We ran DFT-r2SCAN on LiEuGe2 in Pnma, orthorhombic and found that its plasma frequency is 1.76 eV, its v_F,rms is 2.19 ×10⁵ m/s, its ρ·λ is 37.0 ×10⁻¹⁶ Ω m², its minimum unscreened plasma frequency is 1.40 eV, its Drude plasma energy (maximum over directions) is 1.94 eV and its resistivity–mean free path product along the best axis is 32.5 ×10⁻¹⁶ Ω m². We ran DFT-r2SCAN on Zr3Ru3Ge2B in P-62m, hexagonal and found that its plasma frequency is 3.53 eV, its v_F,rms is 4.58 ×10⁵ m/s, its ρ·λ is 18.7 ×10⁻¹⁶ Ω m², its minimum unscreened plasma frequency is 1.34 eV, its Drude plasma energy (maximum over directions) is 5.81 eV and its resistivity–mean free path product along the best axis is 6.96 ×10⁻¹⁶ Ω m². We ran DFT-r2SCAN on KGa in Pnma, orthorhombic and found that its plasma frequency is 2.20 eV, its v_F,rms is 4.86 ×10⁵ m/s, its ρ·λ is 54.4 ×10⁻¹⁶ Ω m², its minimum unscreened plasma frequency is 0.68 eV, its Drude plasma energy (maximum over directions) is 3.68 eV and its resistivity–mean free path product along the best axis is 20.0 ×10⁻¹⁶ Ω m². We ran DFT-r2SCAN on Y4PdCu3 in Pmm2, orthorhombic and found that its plasma frequency is 3.59 eV, its v_F,rms is 3.93 ×10⁵ m/s, its ρ·λ is 16.1 ×10⁻¹⁶ Ω m², its minimum unscreened plasma frequency is 2.81 eV, its Drude plasma energy (maximum over directions) is 3.99 eV and its resistivity–mean free path product along the best axis is 12.6 ×10⁻¹⁶ Ω m².